DFT results

Ga2AlP2As (space group Imm2, #44) by SevenNet-0 (machine-learned potential) → modulus of rigidity (Hill average) 32.00 GPa, Young's modulus (Voigt–Reuss–Hill average) 83.98 GPa, VRH Poisson's ratio 0.312, Vickers hardness H_V from an empirical formula 4.832 GPa, v_L (polycrystal) 5.512 km/s, polycrystalline transverse sound velocity 2.881 km/s
Au4Pb4Bi3Sb (space group P-43m, #215) by PET-OMAD-S (machine-learned potential) → modulus of rigidity (Hill average) 6.13 GPa, Young's modulus (Voigt–Reuss–Hill average) 17.84 GPa, highest Gamma-point phonon wavenumber of the calculated cell 113.0 cm^-1, AuPbSb–AuPbBi mixing energy (F-43m endmembers as reference) -3.352 meV per atom, VRH Poisson's ratio 0.454
ZrOSe (space group P4/nmm, #129) by PET-OMAD-S (machine-learned potential) → modulus of rigidity (Hill average) 75.99 GPa, Young's modulus (Voigt–Reuss–Hill average) 195.9 GPa, single-crystal elastic constant C11 245.6 GPa, single-crystal elastic constant C12 128.4 GPa, single-crystal elastic constant C13 112.6 GPa, single-crystal elastic constant C33 203.3 GPa
Ag2InGaSeTe3 (space group P1, #1) by PET-OMAD-S (machine-learned potential) → modulus of rigidity (Hill average) 15.06 GPa, Young's modulus (Voigt–Reuss–Hill average) 40.70 GPa, highest Gamma-point phonon wavenumber of the calculated cell 215.2 cm^-1, Ag2In2SeTe3–Ag2Ga2SeTe3 mixing energy (C2 endmembers as reference) 1.129 meV per atom, VRH Poisson's ratio 0.351, v_L (polycrystal) 3.321 km/s
MgTiIrPt (space group I-4m2) by MACE-MPA-0 (machine-learned potential) → modulus of rigidity (Hill average) 71.86 GPa, Young's modulus (Voigt–Reuss–Hill average) 191.3 GPa, single-crystal elastic constant C11 257.9 GPa, single-crystal elastic constant C12 150.2 GPa, single-crystal elastic constant C13 154.6 GPa, single-crystal elastic constant C33 265.7 GPa
Sn2Pb3Se2Te3 (space group R3m, #160) by PET-OMat-S (machine-learned potential) → modulus of rigidity (Hill average) 13.58 GPa, Young's modulus (Voigt–Reuss–Hill average) 35.89 GPa, single-crystal elastic constant C11 60.34 GPa, single-crystal elastic constant C12 24.17 GPa, single-crystal elastic constant C13 25.15 GPa, single-crystal elastic constant C33 38.29 GPa
Y2PdAuAl4 (space group Amm2, #38) by PET-OMat-S (machine-learned potential) → modulus of rigidity (Hill average) 48.20 GPa, Young's modulus (Voigt–Reuss–Hill average) 123.3 GPa, VRH Poisson's ratio 0.279, v_L (polycrystal) 4.984 km/s, polycrystalline transverse sound velocity 2.760 km/s, Debye temperature from elastic constants 341.1 K
ZrRhPdAl (space group F-43m, #216) by PET-MAD-S 1.6 (machine-learned potential) → modulus of rigidity (Hill average) 15.60 GPa, Young's modulus (Voigt–Reuss–Hill average) 45.38 GPa, single-crystal elastic constant C11 169.3 GPa, single-crystal elastic constant C12 162.3 GPa, single-crystal elastic constant C44 37.06 GPa, VRH Poisson's ratio 0.454
Mg3Y2O6 (space group R3m, #160) by PBEsol → modulus of rigidity (Hill average) 49.20 GPa, Young's modulus (Voigt–Reuss–Hill average) 129.3 GPa, single-crystal elastic constant C11 198.6 GPa, single-crystal elastic constant C12 109.7 GPa, single-crystal elastic constant C13 71.79 GPa
Na3CuCl4 (space group I-42m, #121) by PET-OMat-S (machine-learned potential) → modulus of rigidity (Hill average) 2.92 GPa, Young's modulus (Voigt–Reuss–Hill average) 8.39 GPa, single-crystal elastic constant C11 24.74 GPa, single-crystal elastic constant C12 21.85 GPa, single-crystal elastic constant C13 21.89 GPa, single-crystal elastic constant C33 23.49 GPa
Pd3CuZn2 (space group P4/mmm, #123) by MACE-MPA-0 (machine-learned potential) (remark: doubtful: the cell is unstable against strain in DFT) → modulus of rigidity (Hill average) 35.34 GPa, Young's modulus (Voigt–Reuss–Hill average) 97.65 GPa, single-crystal elastic constant C11 149.2 GPa, single-crystal elastic constant C12 130.2 GPa, single-crystal elastic constant C13 132.4 GPa, single-crystal elastic constant C33 147.9 GPa
ScVO4 (space group P2/c, #13) by PBEsol → modulus of rigidity (Hill average) 60.84 GPa, Young's modulus (Voigt–Reuss–Hill average) 162.5 GPa, energy difference ΔE with respect to the I41/a phase 19.98 meV per atom, VRH Poisson's ratio 0.336, v_L (polycrystal) 7.481 km/s